Calculated properties

HSE06 ΔSCF on r2SCAN+rVV10 geometries run on bare AlN (101̄0) substrate, Cl atom (bonded to Mo) of intact adsorbed MoO2Cl2, adsorbed at a surface density of 1.08 × 10¹⁴ per cm² (remark: its lab check passed, but had no case like this; partly dissociated, with a bond stretched by over 18%; at best metastable, as a reacted form is lower; less sure, as electrons probably drifted into a level that the hole pulls down) finished: core-level Cl 2p3/2 binding energy (from the vacuum level of the adsorbate-free surface, calibrated to one measured line) = 204.20 eV
PBEsol ΔSCF on r2SCAN+rVV10 geometries run on Ir(111) with a quarter monolayer of O adsorbed at fcc hollows in a (2×2) pattern, Cl atom (in ClGe; bonded to Ge) of reacted GeCl4 (split into ClGe (on Ir) and 3 × Cl (on Ir)), adsorbed at a surface density of 0.98 × 10¹⁴ per cm² (remark: its lab check passed, but had no case like this; other products may be lower) finished: core-level Cl 2p3/2 binding energy (from the Fermi level, calibrated to one measured line) = 198.34 eV
r2SCAN ΔSCF on r2SCAN+rVV10 geometries run on bare cubic TaN(100), distorted, Cl atom (bonded to Ta of the surface; Cl-surface Ta 2.41 Å) of reacted Cl2 (split into 2 × Cl (on Ta)), coverage 0.65 per nm² (remark: its lab check passed, but had no case like this; the thin slab distorts; the surface is metastable, as it has a lower form; the slab is probably too thin, so it may be 0.4 eV off; other products may be lower) finished: core-level Cl 2p3/2 binding energy (from the Fermi level, calibrated to one measured line) = 198.49 eV
PBEsol ΔSCF on r2SCAN+rVV10 geometries run on bare (111)-oriented rhodium surface, Cl atom (bonded to Mo) of intact adsorbed MoO2Cl2, adsorbed at a surface density of 1.01 × 10¹⁴ per cm² (remark: its lab check passed, but had no case like this; at best metastable, as a reacted form is lower; a charge-transfer final state, so the main line may lie higher) finished: core-level Cl 2p3/2 binding energy (from the Fermi level, calibrated to one measured line) = 197.70 eV
r2SCAN ΔSCF on r2SCAN+rVV10 geometries run on bare (111)-oriented aluminum surface, Cl atom (in Cl3Hf; bonded to Hf; one of 3 alike) of the adsorbed product of the step HfCl4 → HfCl3* + Cl*, adsorbed at a surface density of 0.91 × 10¹⁴ per cm² (remark: its lab check passed, but had no case like this; the product may have lower forms) finished: core-level Cl 2p3/2 binding energy (from the Fermi level, calibrated to one measured line) = 198.76 eV
HSE06 ΔSCF on r2SCAN+rVV10 geometries run on hydroxylated monoclinic HfO2(-111), with 2.3 terminal OH and 2.3 bridging OH per nm², Cl atom (in Cl2Hf; bonded to Hf, and to Hf of the surface) of the adsorbed product of the step O-H* + O-HfCl3* → (O)2HfCl2* + HCl (earlier: HfCl4 binds at O-H and loses Cl as HCl), coverage 0.76 per nm² (remark: its lab check passed, but had no case like this; the product may have lower forms) finished: core-level Cl 2p3/2 binding energy (from the vacuum level of the adsorbate-free surface, calibrated to one measured line) = 204.68 eV
HSE06 ΔSCF on r2SCAN+rVV10 geometries run on (101) face of alpha-cristobalite SiO₂ carrying 4.9 hydroxyls per square nanometre as single silanols, Cl atom (in Cl3HMo; bonded to Mo; accepting 2 H bonds from O; one of 3 alike) of the adsorbed product of the step O-MoCl4* + AlHMe2 → O-MoHCl3* + AlMe2Cl (earlier: MoCl5 binds at O-H and loses Cl as HCl), adsorbed at a surface density of 0.61 × 10¹⁴ per cm² (remark: its lab check passed, but had no case like this; the product may have lower forms) finished: core-level Cl 2p3/2 binding energy (from the vacuum level of the adsorbate-free surface, calibrated to one measured line) = 205.24 eV
PBEsol ΔSCF on r2SCAN+rVV10 geometries run on bare GaN (101̄0) substrate, Cl atom (bonded to Ga of the surface) of the adsorbed product of the step HfCl4 → HfCl3* + Cl*, adsorbed at a surface density of 1.01 × 10¹⁴ per cm² (remark: its lab check passed, but had no case like this; the product may have lower forms) finished: core-level Cl 2p3/2 binding energy (from the vacuum level of the adsorbate-free surface, calibrated to one measured line) = 203.15 eV
r2SCAN ΔSCF on r2SCAN+rVV10 geometries run on bare Cu(111), Cl atom (bonded to Mo, and to Cu of the surface) of intact adsorbed MoO2Cl2, coverage 1.14 per nm² (remark: its lab check passed, but had no case like this; partly dissociated, with a bond stretched by over 18%; at best metastable, as a reacted form is lower) finished: core-level Cl 2p3/2 binding energy (from the Fermi level, calibrated to one measured line) = 198.66 eV
PBEsol ΔSCF on r2SCAN+rVV10 geometries run on adsorbate-free Si(100) with buckled Si-Si dimers in a p(2×2) arrangement, Cl atom (in AlCl2; bonded to Al; one of 2 alike) of reacted AlMeCl2 (split into AlCl2 (on Si) and CH3 (on Si)), adsorbed at a surface density of 0.85 × 10¹⁴ per cm² (remark: its lab check passed, but had no case like this; other products may be lower) finished: core-level Cl 2p3/2 binding energy (from the vacuum level of the adsorbate-free surface, calibrated to one measured line) = 204.49 eV
PBEsol ΔSCF on r2SCAN+rVV10 geometries run on Mo(110), with half a layer of O in threefold hollows (2×1), Cl atom (in Cl3Hf; bonded to Hf, and to Mo of the surface) of reacted HfCl4 (split into Cl3Hf (on Mo and O) and Cl (on Mo)), coverage 0.89 per nm² (remark: its lab check passed, but had no case like this; other products may be lower) finished: core-level Cl 2p3/2 binding energy (from the Fermi level, calibrated to one measured line) = 199.08 eV
RPBE ΔSCF on r2SCAN+rVV10 geometries run on bare (0001)-oriented ruthenium surface, Cl atom (bonded to Zr, and to 2 Ru of the surface; one of 2 alike) of intact adsorbed ZrCl4, adsorbed at a surface density of 0.99 × 10¹⁴ per cm² (remark: its lab check passed, but had no case like this) finished: core-level Cl 2p3/2 binding energy (from the Fermi level, calibrated to one measured line) = 199.04 eV
r2SCAN ΔSCF on r2SCAN+rVV10 geometries run on bare (110)-oriented tungsten surface, Cl atom (bonded to 3 W of the surface) of adsorbed atomic Cl, adsorbed at a surface density of 0.88 × 10¹⁴ per cm² (remark: its lab check passed, but had no case like this) finished: core-level Cl 2p3/2 binding energy (from the Fermi level, calibrated to one measured line) = 199.58 eV
HSE06 ΔSCF on r2SCAN+rVV10 geometries run on hydroxylated α-Al2O3(0001), with 15.3 bridging OH per nm², Cl atom (in ClHSi; bonded to Si) of the adsorbed product of the step O-H* + O-SiHCl2* → (O)2SiHCl* + HCl (earlier: SiHCl3 binds at O-H and loses Cl as HCl), coverage 0.73 per nm² (remark: its lab check passed, but had no case like this; the product may have lower forms) finished: core-level Cl 2p3/2 binding energy (from the vacuum level of the adsorbate-free surface, calibrated to one measured line) = 203.50 eV
RPBE ΔSCF on r2SCAN+rVV10 geometries run on clean NiSi(010) slab (Miller indices referred to the Pnma cell with b shortest), Cl atom (bonded to Si of the surface) of reacted ClF3 (split into Cl (on Si) and 3 × F (on Si)), adsorbed at a surface density of 0.89 × 10¹⁴ per cm² (remark: its lab check passed, but had no case like this; the thin slab distorts; the surface is metastable, as it has a lower form; other products may be lower) finished: core-level Cl 2p3/2 binding energy (from the Fermi level, calibrated to one measured line) = 198.43 eV
HSE06 ΔSCF run on SiO₂ film on Si₃N₄, added Cl atom (bonded to 1 Si at 2.02 Å; 1.0 Å into the amorphous SiO2 from the interface) at a Si dangling bond (backed by two N and one O) with added Cl (charge 0; 0.1 Å into the amorphous SiO2 from the interface) in a stack (remark: atoms' shifts narrowly missed their lab check; one small model of the interface) finished: core-level Cl 2p3/2 binding energy (from the valence band maximum of amorphous Si3N4, calibrated to one measured line) = 197.79 eV
r2SCAN ΔSCF on r2SCAN+rVV10 geometries run on amorphous InGaZnO₄ with 6.9 OH groups/nm², Cl atom (bonded to Hf; accepting an H bond from O; Cl-Hf 2.43 Å) of intact adsorbed HfCl4, adsorbed at a surface density of 0.86 × 10¹⁴ per cm² (remark: its lab check passed, but had no case like this; one small patch, and a learned potential made the glass; the surface is metastable, as it has a lower form; a bond of the surface opens) finished: core-level Cl 2p3/2 binding energy (from the vacuum level of the adsorbate-free surface, calibrated to one measured line) = 202.42 eV
HSE06 ΔSCF on r2SCAN+rVV10 geometries run on Si₃N₄(0001) (β phase, NH₂: 6.0 nm⁻², NH: 6.0 nm⁻²), Cl atom (bonded to Ge; Cl-Ge 2.37 Å; one of 2 alike) of intact adsorbed GeCl4, adsorbed at a surface density of 0.67 × 10¹⁴ per cm² (remark: its lab check passed, but had no case like this; a bond of the surface opens) finished: core-level Cl 2p3/2 binding energy (from the vacuum level of the adsorbate-free surface, calibrated to one measured line) = 201.53 eV
RPBE ΔSCF on r2SCAN+rVV10 geometries run on bare CoSi2(111), ending in a Si-Co-Si trilayer, Cl atom (bonded to Si and Co of the surface; one of 2 alike) of reacted SOCl2 (split into OS (on Co and Si) and 2 × Cl (on Co and Si)), coverage 0.91 per nm² (remark: its lab check passed, but had no case like this; other products may be lower) finished: core-level Cl 2p3/2 binding energy (from the Fermi level, calibrated to one measured line) = 198.78 eV
RPBE ΔSCF on r2SCAN+rVV10 geometries run on bare RuAl (110) substrate, Cl atom (bonded to Al and 2 Ru of the surface; one of 2 alike) of reacted InCl3 (split into ClIn (on Ru) and 2 × Cl (on Al and Ru)), adsorbed at a surface density of 1.00 × 10¹⁴ per cm² (remark: its lab check passed, but had no case like this; other products may be lower) finished: core-level Cl 2p3/2 binding energy (from the Fermi level, calibrated to one measured line) = 198.87 eV
r2SCAN ΔSCF on r2SCAN+rVV10 geometries run on hydroxylated wurtzite ZnO(0001), with 5.6 bridging OH per nm², Cl atom (in Cl3Hf; bonded to Hf, and to Zn of the surface; one of 2 alike) of the adsorbed product of the step O-H* + HfCl4 → O-HfCl3* + HCl, coverage 0.92 per nm² (remark: its lab check passed, but had no case like this; the slab has an unscreened polarization field; the slab's own field lowers the top's lines by roughly 0.2 eV against the substrate's; the product may have lower forms) finished: core-level Cl 2p3/2 binding energy (from the vacuum level of the adsorbate-free surface, calibrated to one measured line) = 201.97 eV
r2SCAN ΔSCF on r2SCAN+rVV10 geometries run on hydroxylated monoclinic ZrO₂(1̄11) surface (4.5 bridging OH/nm²), Cl atom (bonded to Zr of the surface; accepting 2 H bonds from O) of reacted HCl (split into Cl (on Zr) and H (on O)), adsorbed at a surface density of 0.75 × 10¹⁴ per cm² (remark: its lab check passed, but had no case like this; other products may be lower) finished: core-level Cl 2p3/2 binding energy (from the vacuum level of the adsorbate-free surface, calibrated to one measured line) = 202.89 eV